Ge solute atom at the [001] symmetric tilt Σ5 (310) grain boundary in face-centred cubic Rh, substitutional at the most open Rh site, one solute per 0.91 nm²
functional: r2SCAN
remark: this method missed its lab check
E_seg vs. substitutional solute in bulk Rh (E_seg < 0: segregation favored): -0.07 eV